Calculated properties

At the LAK on r²SCAN geometries level, a Zn atom (bonded to 4 O; 2.92 Å from the defect) at an O vacancy (charge +2; the missing O was bonded to 1 In and 3 Zn; nearest metals Zn at 1.9 Å, Zn at 2.1 Å, In at 2.6 Å, Zn at 2.9 Å and Ga at 3.3 Å) in amorphous InGaZnO4 (cooled at 270 K/ps) (remark: such values missed their lab check; a learned potential made the glass; includes a lasting rearrangement of the glass) shows a zinc-67 quadrupolar coupling C_Q of 21.6 MHz.